compound & system & theory & remark & result \\
\hline
gas-phase protolysis Pt(CH3)3Cp + CH3OH → Pt(CH3O)(CH3)3 + CpH & - & PBE0-D3(BJ)//ωB97X-D3(BJ) & the same calculation in ωB97M-V missed its lab check on transition metals' reaction enthalpies & reaction enthalpy at 298 K 143.6 kJ/mol \\
the gas-phase protolysis SiH(N(CH3)2)3 + PH3 → CH3N(CH3)SiH(PH2)N(CH3)CH3 + HN(CH3)2 & - & PBE0-D3(BJ)//ωB97X-D3(BJ) & - & reaction enthalpy at 298 K 42.0 kJ/mol \\
the gas-phase silylation SiH2I2 + Si2Cl6 → SiHI2SiCl3 + SiHCl3 & - & r2SCAN-D4//ωB97X-D3(BJ) & not checked against measurements & reaction enthalpy at 298 K -8.7 kJ/mol \\
In(CH2)(CH3)2 + CHF3 abstraction channel of the gas-phase In(CH3)3 + CF3 reaction & - & PBE0-D3(BJ)//ωB97X-D3(BJ) & - & reaction enthalpy at 298 K -18.0 kJ/mol \\
the gas-phase protolysis Rh(EtCp)(cod) + CH3OH → Rh(CH3O)(cod) + EtCpH & EtCpH: 1-ethylcyclopentadiene, cod: 1,5-cyclooctadiene & PW6B95-D3(BJ)//ωB97X-D3(BJ) & the same calculation in ωB97M-V missed its lab check on transition metals' reaction enthalpies & reaction enthalpy at 298 K 162.6 kJ/mol \\
gas-phase abstraction Pt(CH3)2(cod) + F → Pt(cyclo[CH2CH2CHCHCH2CHCHCH])(CH3)2 + HF & cod: 1,5-cyclooctadiene & r2SCAN-D4//ωB97X-D3(BJ) & the same calculation in ωB97M-V missed its lab check on transition metals' reaction enthalpies & reaction enthalpy at 298 K -204.6 kJ/mol \\
protonolysis reaction MoH(O)2Cl(g) + H2(g) → MoH2(O)2(g) + HCl(g) & - & PBE0-D3(BJ)//ωB97X-D3(BJ) & the same calculation in ωB97M-V missed its lab check on transition metals' reaction enthalpies & reaction enthalpy at 298 K 139.3 kJ/mol \\
gas-phase insertion reaction of SiHCl with Ta(CH3)3Cl2 giving Ta(SiHCl2)(CH3)3Cl & - & ωB97M-V//ωB97X-D3(BJ) & this method missed its lab check on transition metals' reaction enthalpies & reaction enthalpy at 298 K -119.2 kJ/mol; Gibbs energy of reaction at 100 °C and 1 bar -56.4 kJ/mol; Gibbs energy of reaction at 200 °C and 1 bar -39.7 kJ/mol; Gibbs energy of reaction at 300 °C and 1 bar -23.2 kJ/mol; Gibbs energy of reaction at 400 °C and 1 bar -7.0 kJ/mol \\
the gas-phase protolysis In(CH3O)(CH3)2 + CH3OH → In(CH3O)2(CH3) + CH4 & - & CCSD(T)//ωB97X-D3(BJ) & - & reaction enthalpy at 298 K -48.6 kJ/mol \\
bimolecular gas-phase exchange MoO2Cl2 + BBr3 → MoO2BrCl + BBr2Cl & - & PW6B95-D3(BJ)//ωB97X-D3(BJ) & not checked against measurements & reaction enthalpy at 298 K -16.7 kJ/mol \\
gas-phase protolysis MoH2(EtCp)2 + N2H4 → MoH(NH2NH)(EtCp)2 + H2 & - & PBE0-D3(BJ)//ωB97X-D3(BJ) & the same calculation in ωB97M-V missed its lab check on transition metals' reaction enthalpies & reaction enthalpy at 298 K 46.8 kJ/mol \\
the gas-phase reaction CH3CH2N(CH3)CH3 → HN(CH3)2 + C2H4 & - & CCSD(T)//PBE0-D3(BJ) & not checked against measurements & reaction enthalpy at 298 K 85.6 kJ/mol \\
gas-phase reaction of Pt(CH2CHCH2)2 with N2H4 giving the oxidative-addition product Pt(CH2CHCH2)2(NH2)2 & - & PBE0-D3(BJ)//ωB97X-D3(BJ) & the same calculation in ωB97M-V missed its lab check on transition metals' reaction enthalpies; a species has a lower, rearranged form & reaction enthalpy at 298 K 30.1 kJ/mol \\
protonolysis reaction Ti(OH)3Br(g) + H2O(g) → Ti(OH)4(g) + HBr(g) & - & PBE0-D3(BJ)//ωB97X-D3(BJ) & the same calculation in ωB97M-V missed its lab check on transition metals' reaction enthalpies & reaction enthalpy at 298 K 36.6 kJ/mol \\
bimolecular gas-phase exchange MoOF4 + SiH2I2 → MoOF3I + SiH2FI & - & r2SCAN-D4//ωB97X-D3(BJ) & not checked against measurements & reaction enthalpy at 298 K -29.5 kJ/mol \\
gas-phase abstraction Cu(Me-amd) + H → Cu(CH3NC(CH3)NCH2) + H2 & Me-amd: N,N'-dimethylacetamidinate & PBE0-D3(BJ)//ωB97X-D3(BJ) & the same calculation in ωB97M-V missed its lab check on transition metals' reaction enthalpies & reaction enthalpy at 298 K -103.7 kJ/mol \\
the gas-phase protolysis Hf(OH)2Cl2 + H2O → Hf(OH)3Cl + HCl & - & PW6B95-D3(BJ)//ωB97X-D3(BJ) & the same calculation in ωB97M-V missed its lab check on transition metals' reaction enthalpies & reaction enthalpy at 298 K 31.3 kJ/mol \\
gas-phase ligand exchange MoHCp(CO)3 + SiH3N(CH3)2 → Mo(N(CH3)2)Cp(CO)3 + SiH4 & - & PBE0-D3(BJ)//ωB97X-D3(BJ) & not checked against measurements & reaction enthalpy at 298 K 123.5 kJ/mol \\
the gas-phase oxidative addition IrCp + HCl → IrHCpCl & - & PW6B95-D3(BJ)//ωB97X-D3(BJ) & the same calculation in ωB97M-V missed its lab check on transition metals' reaction enthalpies; strong spin-orbit coupling is left out & reaction enthalpy at 298 K -340.8 kJ/mol \\
bimolecular gas-phase exchange MoHCl4 + SiH4 → MoH2Cl3 + SiH3Cl & - & PBE0-D3(BJ)//ωB97X-D3(BJ) & not checked against measurements & reaction enthalpy at 298 K -35.4 kJ/mol \\
gas-phase ligand exchange Ir(CH2CHCHCH2)Cp + Al(CH3)3 → Ir(CH2CHCHCH2)(CH3) + Al(CH3)2Cp & - & CCSD(T)//ωB97X-D3(BJ) & not checked against measurements & reaction enthalpy at 298 K 195.9 kJ/mol \\
gas-phase reaction Sb(N(CH3)2)3 + AlH3 → SbH(N(CH3)2)2 + AlH2(N(CH3)2) & - & PW6B95-D3(BJ)//ωB97X-D3(BJ) & not checked against measurements & reaction enthalpy at 298 K -84.3 kJ/mol \\
the gas-phase abstraction Cu(P(CH3)3)Cp + NH2 → Cu(P(CH2)(CH3)2)Cp + NH3 & - & PW6B95-D3(BJ)//ωB97X-D3(BJ) & the same calculation in ωB97M-V missed its lab check on transition metals' reaction enthalpies & reaction enthalpy at 298 K -30.8 kJ/mol \\
protonolysis reaction WO(OH)Cl3(g) + H2O(g) → WO(OH)2Cl2(g) + HCl(g) & - & ωB97M-V//ωB97X-D3(BJ) & this method missed its lab check on transition metals' reaction enthalpies & reaction enthalpy at 298 K -9.2 kJ/mol; Gibbs energy of reaction at 100 °C and 1 bar -6.0 kJ/mol; Gibbs energy of reaction at 200 °C and 1 bar -5.6 kJ/mol; Gibbs energy of reaction at 300 °C and 1 bar -5.4 kJ/mol; Gibbs energy of reaction at 400 °C and 1 bar -5.3 kJ/mol \\
protonolysis reaction Ga(OH)2F(g) + H2O(g) → Ga(OH)3(g) + HF(g) & - & PBE0-D3(BJ)//ωB97X-D3(BJ) & - & reaction enthalpy at 298 K 25.6 kJ/mol \\
the gas-phase protolysis ReF6 + HCl → ReClF5 + HF & - & PBE0-D3(BJ)//ωB97X-D3(BJ) & the same calculation in ωB97M-V missed its lab check on transition metals' reaction enthalpies; strong spin-orbit coupling is left out & reaction enthalpy at 298 K 3.0 kJ/mol \\
protonolysis reaction Ta(OH)Cl4(g) + H2O(g) → Ta(OH)2Cl3(g) + HCl(g) & - & PW6B95-D3(BJ)//ωB97X-D3(BJ) & the same calculation in ωB97M-V missed its lab check on transition metals' reaction enthalpies & reaction enthalpy at 298 K 0.6 kJ/mol \\
bimolecular gas-phase exchange PtCl2(CO)2 + SiF4 → PtClF(CO)2 + SiClF3 & - & ωB97M-V//ωB97X-D3(BJ) & not checked against measurements & reaction enthalpy at 298 K 119.4 kJ/mol; Gibbs energy of reaction at 100 °C and 1 bar 112.0 kJ/mol; Gibbs energy of reaction at 200 °C and 1 bar 109.9 kJ/mol; Gibbs energy of reaction at 300 °C and 1 bar 107.7 kJ/mol; Gibbs energy of reaction at 400 °C and 1 bar 105.4 kJ/mol \\
gas-phase abstraction Sc(acac)3 + CH3 → Sc(CH3C(O)CHC(CH2)O)(acac)2 + CH4 & acac: acetylacetonate & ωB97M-V//ωB97X-D3(BJ) & this method missed its lab check on transition metals' reaction enthalpies & reaction enthalpy at 298 K -44.1 kJ/mol; Gibbs energy of reaction at 100 °C and 1 bar -45.6 kJ/mol; Gibbs energy of reaction at 200 °C and 1 bar -46.0 kJ/mol; Gibbs energy of reaction at 300 °C and 1 bar -46.4 kJ/mol; Gibbs energy of reaction at 400 °C and 1 bar -46.8 kJ/mol \\
the gas-phase oxidative addition TaHCp2 + CH3OH → TaH2(CH3O)Cp2 & - & r2SCAN-D4//ωB97X-D3(BJ) & the same calculation in ωB97M-V missed its lab check on transition metals' reaction enthalpies; strong spin-orbit coupling is left out; the path may end in a higher isomer of the product & reaction enthalpy at 298 K -145.4 kJ/mol \\
bimolecular gas-phase exchange IrF6 + In(CH3)3 → Ir(CH3)F5 + In(CH3)2F & - & r2SCAN-D4//ωB97X-D3(BJ) & not checked against measurements; strong spin-orbit coupling is left out & reaction enthalpy at 298 K -109.6 kJ/mol \\
the gas-phase protolysis Ta(OH)3Br2 + H2O → Ta(OH)4Br + HBr & - & ωB97M-V//ωB97X-D3(BJ) & this method missed its lab check on transition metals' reaction enthalpies & reaction enthalpy at 298 K 2.3 kJ/mol; Gibbs energy of reaction at 100 °C and 1 bar 5.3 kJ/mol; Gibbs energy of reaction at 200 °C and 1 bar 5.7 kJ/mol; Gibbs energy of reaction at 300 °C and 1 bar 6.0 kJ/mol; Gibbs energy of reaction at 400 °C and 1 bar 6.1 kJ/mol \\